DFT results

At the WC level, Zr4N3 (Cmmm) shows an electronic DOS in a window of about ±0.4 eV centered on the Fermi energy of 0.403 states/eV per atom.
At the PBEsol level, LiCuAg3Zn4 (#44) shows a formation energy from the elements of -0.09 eV/atom.